1. SnGeS2Se2 in P21/m, sheet, 1 layer: HISS (remark: doubtful) electron affinity (EA) 5.67 eV
2. ZrSiP2 in P1, Te substituting for P (next to 1 Si), 1 in 14: PET-OMAD-S (machine-learned potential) substitution energy E_sub 1.39 eV
3. TiWO5 in Cm: PBEsol formation energy from the elements -2.51 eV per atom
4. cubic antiperovskite Ca3GeO in Pm-3m, H substituting for O, 1 in 7: rev-vdW-DF2 (remark: doubtful: it includes the strain energy of another functional's geometry) substitution energy E_sub 6.52 eV
5. ordered Zr0.5Ti1.5N(010) surface in Amm2, 3.5 Å thick layer: r²SCAN+SOC workfunction 3.77 eV
6. Ca2MgCu3Sn4 in C222, Hf substitutional on Ca, 1/6 substitution: r²SCAN+SOC electronic DOS in a window of about ±0.4 eV centered on the Fermi energy 0.309 states/eV per atom
7. LaPt2B2C in I4/mmm, (100) surface, 9.6 Å film: r²SCAN average nearest-neighbour interatomic distance 1.936 Å, slab thickness between the outermost nuclei 8.046 Å, minimum atomic pair distance r_min 1.469 Å
8. Sn3Ge8Si in P3m1, As substituting for Ge (site 4 of 8), 1 in 24: PBEsol calculated energy gap between occupied and unoccupied states 0.000 eV
9. ordered Hg0.4Zn0.6Se0.6Te0.4(010) surface in Cm, 8.5 Å thick layer: HSE06 calculated minimum vertical band gap 1.967 eV
10. YZrZn in Cmcm, Hf substituting for Zr, 1 in 12: r²SCAN+SOC electronic DOS in a window of about ±0.4 eV centered on the Fermi energy 0.781 states/eV per atom
11. Ru2PtNiAl4(110) surface in P4/mmm, 8.5 Å thick layer: PBEsol workfunction 4.93 eV
12. TiAg4 in I4/m: PBEsol lowest zone-center optical phonon frequency (negative if imaginary) 106.9 1/cm
13. Pt2Pd2Ni5(100) surface in C2/m, 5.2 Å thick layer: N12 (remark: doubtful: it includes the strain energy of another functional's geometry) surface energy σ 2.12 J/m2
14. Mg5Ag4Cu(101) surface in P4/mmm, 12.6 Å thick layer: SG4 (remark: doubtful) electronic DOS in a window of about ±0.2 eV centered on the Fermi energy 0.315 states/eV per atom
15. LiNbO2 in P63/mmc, Ni substituting for Li, 1 in 8: HSE06 calculated energy gap between occupied and unoccupied states 1.574 eV, net spin magnetic moment per cell 1 μ_B, maximum local spin moment 0.972 μ_B
16. TaW2 in I4/mmm, neutral W vacancy, W-rich limit, 27-atom supercell: OFR2 (remark: doubtful: it includes the strain energy of another functional's geometry) defect formation energy 4.07 eV
17. ordered NbMoS3.5Se0.5 in Pm, neutral S vacancy (site 6 of 7), 24-atom cell, chemical potentials of the pure elements: rev-vdW-DF2 (remark: doubtful: it includes the strain energy of another functional's geometry) defect formation energy 3.26 eV
18. half-Heusler HfRhAs in F-43m: MN12-L calculated E_gap 0.77 eV
19. BaLaCuO4 in I4mm, Zn substitutional on Cu, 1/5 substitution: PBEsol+DMFT largest screened d-shell local moment in the paramagnetic phase 0.173 μ_B, highest instantaneous on-site magnetic moment of the d electrons 0.912 μ_B
20. Pb4SnSSe4 in I4/m: EV93 effective mass of electrons 0.16 m_e
21. In4Ga2N5As in P1, neutral Ga interstitial, 24-atom cell: r²SCAN+SOC (remark: doubtful: a label or description may not fit the structure that was computed) electronic DOS in a window of about ±0.4 eV centered on the Fermi energy 0.146 states/eV per atom
22. LaAuCu2(11-20) surface in R3m, 4.3 Å thick layer: PBEsol electronic DOS in a window of about ±0.2 eV centered on the Fermi energy 0.581 states/eV per atom
23. Hf2ZrS2Se4, neutral S-on-Se antisite (next to 2 Hf and 1 Zr) in a sheet, 27-atom cell, from the pure elements: PET-OMat-S (machine-learned potential) defect formation energy -0.33 eV
24. Sr3Mg2Al4 in C2/m: SevenNet-0 (machine-learned potential) lowest zone-center optical phonon frequency (negative if imaginary) 49.87 1/cm
25. ordered Mg0.5Zn0.5Sc(110) surface in P4mm, 4.4 Å thick layer: HSEsol (remark: doubtful: it includes the strain energy of another functional's geometry) surface energy σ 1.12 J/m2
26. VCo3 in Pm-3m, Sb substituting for Co, 1 in 24: r²SCAN substitution energy E_sub 0.82 eV
27. BaAuSn3 in I4mm, (100) surface, 5.0 Å film: HSE12+SOC electronic DOS in a window of about ±0.2 eV centered on the Fermi energy 0.525 states/eV per atom
28. LuSb5TeO12 in P1: MACE-MPA-0+D3(BJ) (machine-learned potential) formation energy from the elements -1.77 eV per atom
29. AuAl in Pnma, (010) surface, 5.3 Å film: HSE06 calculated E_gap 0.00 eV; vs experiment: bulk AuAl (monoclinic B31, P21/m): band gap 0 eV (metallic, no gap)
30. CuMn5S8 in I-4m2, Cd substitutional on Mn (4-fold site), 1/10 substitution: PBEsol lattice constant a 6.816 Å, unit-cell parameter c 9.626 Å, average distance from the dopant site to its 4 nearest neighbors 2.402 Å, relative variation of the volume per atom 3.059 %
31. Zr5MoRh4(110) surface in P4/mmm, 4.7 Å thick layer: HSE06 workfunction 3.80 eV
32. ordered NbW0.5Mo0.5 in P4/mmm, neutral C interstitial, 32-atom cell, chemical potentials of the pure elements: r²SCAN+SOC (remark: doubtful: it includes the strain energy of another functional's geometry) defect formation energy 0.04 eV